According to HSE, the C–Ti complex (CO–TiHf) in o-HfO2 (Pca2_1, No. 29) (charge +1, spin 1/2, on the O site with 3 Hf at a mean 2.10 Å, about C1 symmetry, nucleus: O with 3 Hf at 2.04 to 2.12 Å, 2.64 Å from the atom with the most spin) (remark: this charge is never the stable one; the electron may be partly the host's own) has a p-projected spin magnetization within the atom's PAW sphere of 0.018 electrons.

At the HSE level, N on O's site next to a vacancy of Al in theta-Al2O3 (C2/m) (charge -1, spin 1/2, on the Al site with 4 O at a mean 1.77 Å and the O site with 3 Al at a mean 1.79 Å, about C1 symmetry, nucleus: N with 1 O at 1.35 Å and 2 Al at 1.89 to 2.02 Å, part of the defect and with the most spin) (remark: this charge is never the stable one) shows a p-projected spin magnetization within the atom's PAW sphere of 0.387 electrons.

According to HSE, the Al–La complex (AlZr–LaZr) in ZrHfO4 (Pc, No. 7) (polar orthorhombic phase, Hf and Zr in alternate (001) planes, charge -1, spin 1/2, about C1 symmetry, nucleus: O with 1 O at 2.09 Å, 2 Hf at 2.14 to 2.21 Å and 1 Zr at 2.15 Å, with the most spin) (remark: this charge is never the stable one) has a p-projected spin magnetization within the atom's PAW sphere of 0.433 electrons.

According to HSE, Ge on Si's site next to interstitial Li in α-quartz SiO2 (P3221) (charge 0, spin 1/2, about C1 symmetry, nucleus: O with 1 Si at 1.61 Å, 1 Li at 1.87 Å and 1 Ge at 1.88 Å, 1.88 Å from the atom with the most spin) (remark: this charge is never the stable one) has a p-projected spin magnetization within the atom's PAW sphere of 0.007 electrons.

According to HSE, Nb on Zr's site next to interstitial F in monoclinic ZrO2 (P21/c) (charge +1, spin 1/2, about C1 symmetry, nucleus: O with 3 Zr at 2.07 to 2.17 Å and 1 O at 2.25 Å, 2.25 Å from the atom with the most spin) (remark: a lower, rearranged state exists) has a p-projected spin magnetization within the atom's PAW sphere of 0.155 electrons.

At the HSE level, the S–vacancy complex (SO–VO) in beta-Ga2O3 (C2/m, No. 12) (charge +1, spin 1/2, on the O site with 3 Ga at a mean 1.91 Å and the O site with 3 Ga at a mean 1.91 Å, about C1 symmetry, nucleus: O with 4 Ga at 1.92 to 2.08 Å, 4.23 Å from the atom with the most spin) (remark: this charge is never the stable one) shows a p-projected spin magnetization within the atom's PAW sphere of 0.014 electrons.